{"formula": "low-cristobalite SiO2(101) (single-silanol coverage: 4.9 nm⁻²)", "case": "band of the O-H stretch of hydrogen-bonded OH bonded to Si (one mode per cell) at the reacting site after the step O-HfCl3* + H2O2 → O-HfCl2(OOH)* + HCl (earlier: HfCl4 binds at O-H and loses Cl as HCl), simulation cell of 1.6 nm²", "xc": "DFT (PBEsol)", "remark": "such values missed their lab check in r2SCAN+rVV10; the product may have lower forms", "harmonic frequency ω [cm⁻¹]": 3228}